First-principles data

| compound | case | theory | remark | result |
|---|---|---|---|---|
| silicon (100)-(2×1) with a single fluorine on each dimer atom | etch step (*Si)2(*SiF)Si• + HBr(g) → (*Si)2(*SiF)SiBr + H(g) (the dangling bond taking Br from HBr), 1.18 nm² cell | RPBE//r2SCAN+rVV10 | not checked against measurements | binding energy of the reactant on the surface before reaction (negative if bound) 0.12 eV; reaction energy at infinite separation of both reactants and products 0.62 eV; reaction energy before product desorption, relative to the separated reactants 0.66 eV; E$_{des}$ of the gaseous product -0.04 eV |
| alpha-cristobalite SiO$_2$ (101) surface, single silanol coverage 4.9 /nm² | reaction O-Hf(C5H5)(NMe2)2* + NH3 → O-Hf(C5H5)(NH2)(NMe2)* + HNMe2 (co-reactant's ligand exchange; following O-H* + HfCp(NMe2)3 → O-Hf(C5H5)(NMe2)2* + HNMe2; the grafted Hf is bonded to one O of the surface), 1.63 nm² cell | r2SCAN+rVV10 | not checked against measurements | pre-reaction adsorption energy, negative when bound -0.74 eV; reaction energy ΔE, separated reactants → separated products, at the most favorable site found -0.04 eV |